DFT results

Within DFT (r2SCAN), Pca2₁ ZrO2 with 9.38% Pb on cation sites, compensated by vacancies on 4.69% of O sites (stress-free, one quasi-random Zr29Pb3O61 cell, uniform polarization reversal with oxygen crossing the cation planes, through Pbcm) (remark: the same calculation in r2SCAN+rVV10 missed its lab check; real films switch at far lower fields) is found to have a forward intrinsic coercive field (maximum-slope estimate from the switching path) of 13.7 MV/cm and an ideal coercive field from the steepest point of the switching energy profile, backward of 14.4 MV/cm.

the O-site N dopant in amorphous InGaZnO (In/Ga/Zn = 2/1/3) (at an O site originally bonded to Zn at 1.88 Å, Zn at 1.92 Å, In at 2.04 Å) was studied in DD-PBE0 (remark: a learned potential made the glass; not checked against measurements, and a related check on crystals missed; a single hole may be bound too weakly; one site in one model; includes a lasting rearrangement of the glass), where its effective electron–electron correlation energy U equals -0.30 eV.

thermal ALD of MoSi2 on Si-terminated tetragonal MoSi2(112) from Mo(N(CH3)2)4, then SiH4, then H2 (doses: 10 Pa for 2 s then 100 Pa for 10 s then 100 Pa for 10 s, with 5 s purges) was studied in a mean-field microkinetic model on RPBE//rev-vdW-DF2 (worse than guessing on published processes) (remark: this model missed its lab check; growth from the precursor alone may be false; the model has no sink for the precursor's carbon, so any that stays limits growth; no growth of MoSi2; that may be false, as this functional puts deposition too far uphill), where its net growth per cycle (GPC) of Mo at 400 °C equals 0.00 atoms/nm² and its net growth per cycle (GPC) of Si at 400 °C equals 0.00 atoms/nm².

Within optB88-vdW//rev-vdW-DF2, Al(pentane-2,4-dionato)I2 adsorbate on CoAl(110) with mixed Al/Co termination (acac: acetylacetonate) (remark: the same calculation in rev-vdW-DF2 missed its lab check; an adsorbate has partly split; some starts fell apart, so it may be short-lived) is found to have an E_ads (negative if bound) of -3.24 eV and an energy of formation from Al(s), CH4(g), H2O(g), HI(g) and H2(g) of -2.22 eV.